Calculated properties

Crystal  Space group  Method  Result
Ca2Co2NiGe5 (calcium cobalt nickel germanide)  Ibam  r²SCAN  density 6.29 g/cm³; energy above competing phases 38 meV/atom; cohesive energy 4.16 eV/atom; states at Fermi level 0.40 per eV per atom
CsK(SCN)2  P1  r²SCAN  formation energy -0.51 eV/atom
Rb3P  Fm-3m  r²SCAN  volume 35.7 Å³/atom
LiCu3O4 (lithium copper oxide)  P-1  r²SCAN  magnetic moment 0.00 μB/atom